Simulation summary

DFT (r2SCAN) gives CuPdScGe2 (I-4m2) (-3.6% biaxial strain in the (001) plane) (remark: without LO-TO splitting) a highest-frequency Γ mode without LO–TO splitting of 304 cm-1.
LC-ωPBE gives MnCu2SiSe4 (I-42m) (remark: without LO-TO splitting) a highest-frequency Γ mode without LO–TO splitting of 456 cm-1.
DFT-PBEsol predicts that Co2YGe2 (I4/mmm) (remark: without LO-TO splitting) has a highest-frequency Γ mode without LO–TO splitting of 311 cm-1.
DFT-PBEsol predicts that D1a Ni4W (-2.4% uniaxial strain along [110]) (remark: without LO-TO splitting) has a highest-frequency Γ mode without LO–TO splitting of 282 cm-1.
DFT-PBEsol predicts that NiIr4Si2 (R-3m) (+4.5% biaxial strain in the (0001) plane) (remark: without LO-TO splitting) has a highest-frequency Γ mode without LO–TO splitting of 404 cm-1.
DFT (r2SCAN) gives A15 PtV3 (Pm-3n) (+1.5% uniaxial strain along [110], other dimensions held) (remark: without LO-TO splitting) a highest-frequency Γ mode without LO–TO splitting of 264 cm-1.
DFT (r2SCAN) gives NbRu3Si4 (R3) (on the lattice of NbCo3Si4) (remark: without LO-TO splitting) a highest-frequency Γ mode without LO–TO splitting of 513 cm-1.
DFT (r2SCAN) predicts that Li2BaTiO4 (I-42m) (remark: without LO-TO splitting) has a highest-frequency Γ mode without LO–TO splitting of 726 cm-1.
DFT-PBEsol predicts that VZn4PN6 (Cm) (remark: without LO-TO splitting) has a highest-frequency Γ mode without LO–TO splitting of 911 cm-1.
DFT-PBEsol predicts that HgCd4Te5 (R3m) (+1.5% shear strain between [11-20] and [0001]) (remark: without LO-TO splitting) has a highest-frequency Γ mode without LO–TO splitting of 157 cm-1.
DFT-PBEsol predicts that Ni2PtCoFe2 (P4mm) (-2.4% biaxial strain in the (110) plane) (remark: without LO-TO splitting) has a highest-frequency Γ mode without LO–TO splitting of 300 cm-1.
DFT-PBEsol gives BeAg2TiS4 (I-42m) (remark: without LO-TO splitting) a highest-frequency Γ mode without LO–TO splitting of 478 cm-1.
AM05 predicts that Sc2S (P4/nmm) (remark: without LO-TO splitting) has a highest-frequency Γ mode without LO–TO splitting of 366 cm-1.
DFT-PBEsol predicts that In2B2NSb3 (P3m1) (remark: without LO-TO splitting) has a highest-frequency Γ mode without LO–TO splitting of 594 cm-1.
DFT (r2SCAN) gives BiIn2LiI6 (R3) (remark: without LO-TO splitting) a highest-frequency Γ mode without LO–TO splitting of 165 cm-1.
SevenNet-l3i5 (machine-learned potential) gives Hf2CS (R3m) (remark: without LO-TO splitting) a highest-frequency Γ mode without LO–TO splitting of 614 cm-1.
PET-OMAD-S+D3(BJ) (machine-learned potential) predicts that sulfur trioxide (SO3) (P2_1/c) (remark: without LO-TO splitting) has a highest-frequency Γ mode without LO–TO splitting of 1485 cm-1.
DFT-PBEsol predicts that Cd2Be2SeTe3 (Fmm2) (remark: without LO-TO splitting) has a highest-frequency Γ mode without LO–TO splitting of 461 cm-1.
MEAM (force field) predicts that VPt3 (Pm-3m) (-2% uniaxial strain along [111]) (remark: without LO-TO splitting) has a highest-frequency Γ mode without LO–TO splitting of 355 cm-1.
DFT-PBEsol predicts that Cd2KCsSPo2 (Cm) (+3.6% biaxial strain in the (001) plane) (remark: without LO-TO splitting) has a highest-frequency Γ mode without LO–TO splitting of 295 cm-1.
BLYP gives KAgSnF6 (P312) (remark: without LO-TO splitting) a highest-frequency Γ mode without LO–TO splitting of 491 cm-1.
DFT (r2SCAN) predicts that La5Nb2O12 (C2/m) (remark: without LO-TO splitting) has a highest-frequency Γ mode without LO–TO splitting of 709 cm-1.
SevenNet-0 (machine-learned potential) predicts that InY2Ge (Amm2) (remark: without LO-TO splitting) has a highest-frequency Γ mode without LO–TO splitting of 148 cm-1.
DFT-PBEsol gives Tl2CdZnF6 (P4/mmm) (at 4 GPa) (remark: without LO-TO splitting) a highest-frequency Γ mode without LO–TO splitting of 538 cm-1.